monoclinic HfO₂, complex of Li at an interstitial site and an Y-for-Hf substitution, charge -1, spin 1/2, about C1 symmetry, nucleus: Hf with 7 O at 2.05 to 2.23 Å, 3.31 Å from the atom with the most spin; HSE06 (remark: hardly checked against measurements for such a metal; this charge is never the stable one; the orbital term is left out, and may be large; the isotropic part lacks core polarization); smallest-magnitude principal value of the ¹⁷⁷Hf hyperfine tensor: 15.0 MHz; ¹⁷⁷Hf HFC principal value Aii (second largest in magnitude): 17.2 MHz; largest-magnitude principal value of the ¹⁷⁷Hf hyperfine tensor: 17.9 MHz